{"compound": "ScAlN2", "space_group": "Pmmn", "method": "DFT (PBEsol)", "calculated VBM–CBM gap [eV]": 0.82}
{"compound": "HgPd₃O₆", "space_group": "Cmmm", "system": "lattice parameters set to Pd₃ZnO₆ values", "method": "HISS", "calculated minimum direct band gap [eV]": 2.032}
{"compound": "alpha2-GaTi₃", "method": "PET-OMat-S (machine-learned potential)", "enthalpy of formation [eV per atom]": -0.32}
{"compound": "Pb2Cd2S3Se", "space_group": "R-3m", "method": "DFT (PBEsol)", "lowest zone-center optical phonon frequency (negative if imaginary) [cm⁻¹]": 44.66}
{"compound": "PbMgCs₂Se₄", "space_group": "I-42m", "method": "DFT (PBEsol)", "enthalpy of formation [eV per atom]": -0.86}
{"compound": "K2Rb2SeSO6", "space_group": "P3m1", "method": "HSE06+BSE", "exciton binding energy (lowest direct state) [eV]": 2.008, "E_opt (first bright exciton) [eV]": 4.101, "589 nm refractive index with excitonic contributions included": 1.727}
{"compound": "CsKPdH2", "space_group": "R3m", "system": "on the lattice of CsRbPdH2", "method": "HSEsol", "calculated VBM–CBM gap [eV]": 2.53}
{"compound": "ZnHgCd₂Se₄", "space_group": "Cm", "system": "+1.6% isotropic strain within the (001) plane", "method": "B3PW91", "calculated minimum direct band gap [eV]": 1.288}
{"compound": "AlSiTe", "space_group": "R-3m", "system": "shear strain of +1.5% between the [1-100] and [0001] directions", "method": "rev-vdW-DF2", "lowest zone-center optical phonon frequency (negative if imaginary) [cm⁻¹]": 43.14, "directionally averaged lattice thermal conductivity κ_L at 300 K [W m⁻¹ K⁻¹]": 17.52, "lattice thermal conductivity perpendicular to the c axis at 300 K [W m⁻¹ K⁻¹]": 25.07, "κ_ph ∥ c at 300 K [W m⁻¹ K⁻¹]": 2.425, "κ_l,avg (300 K, no isotope scattering) [W m⁻¹ K⁻¹]": 19.44}
{"compound": "ThMgLi₂Te₄", "space_group": "P2/m", "method": "DFT (r2SCAN)", "lowest zone-center optical phonon frequency (negative if imaginary) [cm⁻¹]": 48.05, "ε_∞ (isotropic average)": 7.393, "n_avg (long-wavelength limit, mean over directions)": 2.719}
{"compound": "CuRh3", "space_group": "P4/mmm", "system": "on the lattice of IrRh3", "method": "DFT (r2SCAN)", "basal-plane resistivity due to electron-phonon scattering at 300 K [micro-ohm cm]": 7.255, "phonon resistivity ρ_ph parallel to c at T = 300 K [micro-ohm cm]": 8.924, "electron-phonon coupling strength λ": 0.256, "conduction-electron mean free path at 300 K [nm]": 8.712}
{"compound": "Rb₂HCl", "space_group": "P4/mmm", "method": "DFT (LDA)", "transverse wave speed c_T in a polycrystalline solid [km s⁻¹]": 1.839, "Debye temperature from elastic constants [K]": 196.1}
{"compound": "ZrSe₂I₂", "space_group": "C2/m", "method": "optB88-vdW", "orientationally averaged effective hole mass (harmonic average) [m_0]": 1.496}
{"compound": "lutetium niobate (LuNbO₄)", "space_group": "F-43m", "method": "SevenNet-0 (machine-learned potential)", "bulk modulus K [GPa]": 65}
{"compound": "HgCaAsCl", "space_group": "R-3m", "method": "PET-OMAD-S+D3(BJ) (machine-learned potential)", "elastic stiffness coefficient c44 [GPa]": 15.38, "VRH Poisson's ratio": 0.343}
{"compound": "NbVB2", "space_group": "Amm2", "method": "DFT (LDA)", "density of electronic states g(E) within roughly 0.2 eV on either side of the Fermi level [states/eV per atom]": 0.288, "mean Fermi speed [10⁵ m/s]": 4.412}
{"compound": "Al₅RhLa", "space_group": "P4/mmm", "method": "hybrid DFT (HSE06)", "density of electronic states g(E) within roughly 0.2 eV on either side of the Fermi level [states/eV per atom]": 0.215}
{"compound": "ScAgGa2", "space_group": "P4/mmm", "method": "hybrid DFT (HSE06)", "bulk modulus K [GPa]": 85}
{"compound": "PtTiNb2S8", "space_group": "P3m1", "system": "-1.2% biaxial strain in the (0001) plane", "method": "r²SCAN+D3(BJ)", "density of electronic states g(E) within roughly 0.4 eV on either side of the Fermi level [states/eV per atom]": 0.342, "strain-induced change in total energy [meV atom⁻¹]": 3.417, "mean in-plane stress σ_∥ (positive = tensile) [GPa]": -2.472}
{"compound": "In2Al2SbAs3", "space_group": "P-4m2", "system": "-1.5% uniaxial strain along [001]", "method": "DFT (r2SCAN)", "cell volume per atom [Å³ per atom]": 26.9}
{"compound": "Cs₂GeCl₅I", "space_group": "I4mm", "system": "+1.5% isotropic strain within the (110) plane", "method": "r²SCAN+D3(BJ)", "remark": "without LO-TO splitting", "top zone-centre optical mode [cm⁻¹]": 298}
{"compound": "AlInAsSb", "space_group": "Pmm2", "method": "M06-SX", "calculated VBM–CBM gap [eV]": 0.89}
{"compound": "Mo₂Ge", "space_group": "P-31m", "method": "HISS", "calculated VBM–CBM gap [eV]": 0.00}
{"compound": "tetragonal Ni₃Ta", "system": "-1.2% isotropic strain within the (001) plane", "method": "EAM (force field)", "remark": "without LO-TO splitting", "top zone-centre optical mode [cm⁻¹]": 295}